DFT results

formula & symmetry & case & method & band-gap energy of the bands employed, from HSE06 with spin-orbit coupling (SOC) [eV] \\
\hline
Tl2In2Ga2Te9 & P-4 & temperature: 600, bands: hse06, carriers: electrons, doping: 19 & r2SCAN's bands fitted to HSE06's (with spin-orbit coupling) & 1.21 \\
MoW$_{3}$Te$_{2}$Se$_{6}$ & R3m & temperature: 600, bands: hse06, carriers: electrons, doping: 19 & r2SCAN's bands fitted to HSE06's (with spin-orbit coupling) & 1.34 \\
Mg$_{5}$SiSb$_{2}$ & R-3m & temperature: 300, bands: hse06, carriers: electrons, doping: 19 & r2SCAN's bands fitted to HSE06's (with spin-orbit coupling) & 0.54 \\
stannite Cu2HgSiTe4 & I-42m & temperature: 600, bands: hse06, carriers: holes, doping: 19 & r2SCAN's bands fitted to HSE06's (with spin-orbit coupling) & 0.64 \\